Task: estimate the r2SCAN meta-GGA result for a (10-10)-oriented surface of Hf3Cu4Si2 (hafnium copper silicide) (space group P-62m, no. 189) (16.2 Å thick).
Answer: density of states within about 0.2 eV of the Fermi level 0.457 states/eV per atom

Q: What does DFT-LDA give for a (010)-oriented surface of WAs2 (tungsten arsenide) (space group C2/m, no. 12) (6.6 Å thick)?
A: The density of states within about 0.2 eV of the Fermi level is 0.574 states/eV per atom.